formula	system	method	remark	energy relative to the bulk rutile (P42/mnm) phase [meV per cation]	energy of the crystal that it was cut from relative to the bulk rutile (P42/mnm) phase [meV per cation]
a free-standing (111) film of 6 cation layers cut from brookite (Pbca) TiO2	indexed on a 9.2 × 5.4 × 5.1 Å cell, bare	PBEsol on r2SCAN+rVV10 geometries	not checked against measurements; these methods wrongly put other TiO2 phases below rutile	129.3	-41.9